H-covered Si(001)-2×1, with its top two layers of Ge, reaction H* + H* → H2(g) (recombinative desorption; both atoms leave one Ge atom) with both atoms from the first of two neighbouring top atoms that aren't dimerised (GeH-H and GeH-H), 2.36 nm² cell by transition-state theory on ωB97M-V//r2SCAN+rVV10 (remark: r2SCAN+rVV10 missed its lab check on barriers) → log k (base 10, s⁻¹), 400 °C 0.6, log k (base 10, s⁻¹), 600 °C 3.6, log k (base 10, s⁻¹), 800 °C 5.5, log k (base 10, s⁻¹), 1000 °C 6.8
silanol-terminated SiO$_2$(101) in the α-cristobalite structure, α$_{OH}$ = 4.9 OH/nm² (single silanols only), reaction O-H* + Mo(NtBu)2(NMe2)2 → O-Mo(NtBu)(NHtBu)(NMe2)2* (addition across a double bond), 1.63 nm² cell by transition-state theory on HSE06-D3(BJ)//r2SCAN+rVV10 (remark: not checked against measurements) → log10 of the rate constant in s⁻¹ from the adsorbed state at 100 °C 8.1, log10 of the rate constant in s⁻¹ from the adsorbed state at 200 °C 9.1, log10 of the rate constant in s⁻¹ from the adsorbed state at 300 °C 9.7, log10 of the rate constant in s⁻¹ from the adsorbed state at 400 °C 10.1
otherwise H-covered Si(001)-2×1, strained by −1.5% in its plane, reaction Cl* + H* → HCl(g) (recombinative desorption; both atoms leave one Si atom) with both atoms from the first of two neighbouring top atoms that aren't dimerised (SiH-Cl and SiH-H), 2.29 nm² cell by transition-state theory on HSE06-D3(BJ)//r2SCAN+rVV10 (remark: r2SCAN+rVV10 missed its lab check on barriers) → log k (base 10, s⁻¹), 400 °C -5.4, log k (base 10, s⁻¹), 600 °C -1.0, log k (base 10, s⁻¹), 800 °C 1.8, log k (base 10, s⁻¹), 1000 °C 3.8
otherwise clean Si$_{0.75}$Ge$_{0.25}$(001)-(2×1) strained to the Si lattice constant (−1.0%), reaction H* + H* → H2(g) (recombinative desorption) at the two atoms of one dimer (Ge-H and Ge-H), 2.36 nm² cell by transition-state theory on RPBE//r2SCAN+rVV10 (remark: r2SCAN+rVV10 missed its lab check on barriers; a higher saddle may lie on the way; one random arrangement of the alloy; other bonds change too; the surface rearranged as it relaxed) → log k (base 10, s⁻¹), 400 °C 0.8, log k (base 10, s⁻¹), 600 °C 3.8, log k (base 10, s⁻¹), 800 °C 5.7, log k (base 10, s⁻¹), 1000 °C 6.9
F-terminated rutile TiO$_2$(110) with terminal and bridging fluorine densities of 5.2 and 5.2 nm⁻², respectively, etch step *TiF2 + *O + HF(g) + HF(g) → *TiF2-F + *O-H + HF(g) (HF splitting its H-F bond over TiF2 and O, with a second HF as the proton's relay), at a site where one Ti atom starts bonded to O at 1.86, O at 1.90, O at 1.90, O at 2.02, F at 1.97, F at 1.97 Å, 1.15 nm² cell by transition-state theory on HSE06-D3(BJ)//r2SCAN+rVV10 (remark: not checked against measurements; sensitive to the slab's thickness; the surface is metastable, as it has a lower form) → log10 of the rate constant (s⁻¹) from the adsorbed state at 25 °C -9.9, log10 of the rate constant (s⁻¹) from the adsorbed state at 250 °C -1.3, log10 of the rate constant (s⁻¹) from the adsorbed state at 600 °C 3.2
β-Si$_3$N$_4$(0001) surface with 6.0 NH$_2$/nm² and 6.0 NH/nm², reaction N-H* + Zr(NMe2)4 → N-Zr(NMe2)3* + HNMe2 (first ligand exchange), 1.50 nm² cell by transition-state theory on ωB97M-V//r2SCAN+rVV10 (remark: r2SCAN+rVV10 missed its lab check on barriers) → log10 of the rate constant in s⁻¹ from the adsorbed state at 100 °C 3.1, log10 of the rate constant in s⁻¹ from the adsorbed state at 200 °C 5.1, log10 of the rate constant in s⁻¹ from the adsorbed state at 300 °C 6.4, log10 of the rate constant in s⁻¹ from the adsorbed state at 400 °C 7.4
unpassivated clean InN(11$\bar{2}$0) surface, reaction Sc (adatom) + In (top layer) → Sc (top layer) + In (adatom) (an adatom's exchange into the top layer), 1.40 nm² cell by transition-state theory on HSE06-D3(BJ)//r2SCAN+rVV10 (remark: not checked against measurements; its electronic state is in doubt) → log10 of the rate coefficient in s⁻¹ for the barrier crossing out of an intermediate at 400 °C 12.0, log10 of the rate coefficient in s⁻¹ for the barrier crossing out of an intermediate at 550 °C 12.1, log10 of the rate coefficient in s⁻¹ for the barrier crossing out of an intermediate at 700 °C 12.2
bare monoclinic HfO$_2$($\bar{1}$11), reaction HfCl4 → HfCl3* + Cl* (dissociative adsorption), 1.31 nm² cell by transition-state theory on ωB97M-V//r2SCAN+rVV10 (remark: r2SCAN+rVV10 missed its lab check on barriers; a lower path may exist) → log10 of the rate constant in s⁻¹ from the adsorbed state at 100 °C 1.0, log10 of the rate constant in s⁻¹ from the adsorbed state at 200 °C 3.4, log10 of the rate constant in s⁻¹ from the adsorbed state at 300 °C 5.0, log10 of the rate constant in s⁻¹ from the adsorbed state at 400 °C 6.1
otherwise bare GaN(10$\bar{1}$0) surface under +3.0% biaxial strain, reaction H* + H* → H2(g) (recombinative desorption) at two bonded surface atoms (Ga-H and N-H), 1.40 nm² cell by transition-state theory on ωB97M-V//r2SCAN+rVV10 (remark: r2SCAN+rVV10 missed its lab check on barriers) → log k (base 10, s⁻¹), 700 °C 0.6, log k (base 10, s⁻¹), 900 °C 2.8, log k (base 10, s⁻¹), 1100 °C 4.3
a-Al$_2$O$_3$ surface, OH coverage 7.2 nm⁻², reaction O-H* + HfCl4 → O-HfCl3* + HCl (first ligand exchange), 1.11 nm² cell by transition-state theory on ωB97M-V//r2SCAN+rVV10 (remark: r2SCAN+rVV10 missed its lab check on barriers; one patch of a glass that a learned potential made; other bonds change too; the products lie above the transition state; the saddle may be that of another motion) → log10 of the rate constant in s⁻¹ from the adsorbed state at 100 °C 4.0, log10 of the rate constant in s⁻¹ from the adsorbed state at 200 °C 6.3, log10 of the rate constant in s⁻¹ from the adsorbed state at 300 °C 7.8, log10 of the rate constant in s⁻¹ from the adsorbed state at 400 °C 8.8
clean Si(001)-2×1, reaction P (second layer) + Si (top layer) → P (top layer) + Si (second layer) (direct exchange between the top two layers; the two bonded atoms swap places directly, with no adatom or vacancy to help), 2.36 nm² cell by transition-state theory on RPBE//r2SCAN+rVV10 (remark: not checked against measurements; a bare dimer is flat rather than buckled in some state; its electronic state is in doubt) → log k (base 10, s⁻¹), 400 °C 3.7, log k (base 10, s⁻¹), 600 °C 5.9, log k (base 10, s⁻¹), 800 °C 7.3, log k (base 10, s⁻¹), 1000 °C 8.3
H-covered 4H-SiC(000$\bar{1}$) with bilayer steps, apart from the reacting sites, reaction SiH3* + H* → SiH2* + H2(g) (elimination from an adsorbed fragment; the group's H leaves with the other site's H, and its Si atom bonds to that site) at an atom of a step's edge and a top atom bonded to it (Si-SiH3 and C-H), 2.62 nm² cell by transition-state theory on ωB97M-V//r2SCAN+rVV10 (remark: not checked against measurements) → log k (base 10, s⁻¹), 1100 °C -1.6, log k (base 10, s⁻¹), 1350 °C 0.7, log k (base 10, s⁻¹), 1600 °C 2.3